{"formula": "Ti(CH₃CH(CH₃)O)4 on Ti₅Si₃ (0001), Si/Ti-terminated", "xc": "optB88-vdW//rev-vdW-DF2", "remark": "the same calculation in rev-vdW-DF2 missed its lab check on binding energies", "ΔG of adsorption at 200 °C and a pressure of 10 Pa, harmonic adsorbate model [eV]": -2.09, "ΔG of adsorption at 300 °C and a pressure of 10 Pa, harmonic adsorbate model [eV]": -1.72, "ΔG of adsorption at 400 °C and a pressure of 10 Pa, harmonic adsorbate model [eV]": -1.34}
{"formula": "bilayer of PtSSe (Se-Pt-S from the bottom) on H-MoTe2 in AbA BcA stacking", "case": "stacking listed bottom to top, anions in uppercase, layers strained to a common in-plane lattice constant", "xc": "rev-vdW-DF2", "remark": "not checked against measurements", "out-of-plane potential difference (top minus bottom, in vacuum) [mV]": -961.4, "rigid-layer shear (C) mode frequency [cm-1]": 17.3, "interlayer breathing mode of rigid layers [cm-1]": 25.0}
{"formula": "MgO", "sg": "Fm-3m", "case": "B on Mg's site next to Na on Mg's site, charge +1, spin 1/2, about C1 symmetry, nucleus: B with 3 O at 1.38 to 1.41 Å and 3 Mg at 2.41 to 2.45 Å, part of the defect, 2.96 Å from the atom with the most spin", "xc": "r2SCAN on HSE06 geometries", "boron-11 quadrupole coupling constant (QCC) [MHz]": 3.47, "integrated spin magnetization in the atom's Voronoi volume [electrons]": -0.001}
{"formula": "CHCHCHCHC on Al/Cu-terminated θ-CuAl₂(101)", "xc": "rev-vdW-DF2", "remark": "this method missed its lab check", "ΔEf [CH₄(g)/H₂(g) reference] [eV]": 6.37}
{"formula": "monoclinic hafnia", "sg": "P2₁/c, No. 14", "case": "Cu at an interstitial site neighboring a N-for-O substitution, charge -1, spin 1/2, on the O site with 4 Hf at a mean 2.20 Å, about C1 symmetry, nucleus: Cu with 3 O at 1.97 to 2.24 Å, 1 N at 2.11 Å and 6 Hf at 2.63 to 2.82 Å, part of the defect and with the most spin", "xc": "HSE06", "remark": "transition-metal guests' couplings missed their lab check; this charge is never the stable one", "copper-63 hyperfine interaction along the principal axis of weakest coupling [MHz]": 1598, "intermediate-magnitude principal value of the ⁶³Cu hyperfine tensor [MHz]": 1646, "largest-magnitude principal value of the ⁶³Cu hyperfine tensor [MHz]": 1764, "core-shell contribution to the ⁶³Cu isotropic HFCC [MHz]": 6.95}
{"formula": "ZnTe", "sg": "F-43m", "case": "P on Zn's site, charge +1", "xc": "r²SCAN", "distance of the phosphorus atom from its nominal lattice position [Å]": 0.00}
{"formula": "non-crystalline Ga-Zn oxide of metal composition Ga:Zn = 5:1", "case": "O atom (bonded to 3 Ga; 2.99 Å from the defect) at an O vacancy holding one H (charge -1; as H on metal; the missing O was bonded to 3 Ga; nearest metals Ga at 1.5 Å, Ga at 1.5 Å, Ga at 1.8 Å, Ga at 3.3 Å and Ga at 3.5 Å)", "xc": "HSE06 on r2SCAN geometries", "remark": "such values missed their lab check; a learned potential made the glass; metals trap two of the electrons", "electric quadrupole coupling constant C_Q of the O-17 nucleus [MHz]": 3.52}
{"formula": "θ-tantalum mononitride", "sg": "P6̄m2, No. 187", "case": "Ta-vacancy-assisted migration of Ta-site Pt, path: the lowest for long-range travel within one plane", "xc": "RPBE", "remark": "not checked against measurements", "migration barrier [eV]": 3.25, "ΔVm (> 0 if the migration barrier rises under compression) [Å^3]": 3.1, "rate of change of the diffusion barrier with equibiaxial tensile strain in the (001) plane [meV/%]": -164, "minimum strain derivative of the migration barrier over orientations, uniaxial stress along [100] (tensile strain positive) [meV/%]": -94, "highest change in migration barrier per unit tensile strain over all orientations, uniaxial stress along [100] [meV/%]": 15}